MgZnO2 (Pmc21) with Al on 6.25% of the Zn sites (1.3×10²¹ cm⁻³), ordered alloy, periodic array of neutral dopants, at the undoped r2SCAN lattice, no spin-orbit coupling / LAK on r2SCAN geometries (remark: not checked against measurements) / calculated band gap of the undoped host: 2.852 eV
hydroxylated α-Al2O3(0001) (5.1 terminal OH/nm², 5.1 bridging OH/nm²), Cl atom (in BCl2; bonded to B; one of 2 alike) of reacted BCl3 (split into BCl2 (on O) and Cl (on Al)), 0.73 nm⁻² coverage / PBEsol ΔSCF on r2SCAN+rVV10 geometries (remark: not checked against measurements; other products may be lower) / core-level Cl 2p3/2 binding-energy shift (relative to Cl bonded to B in gaseous BCl3): -2.03 eV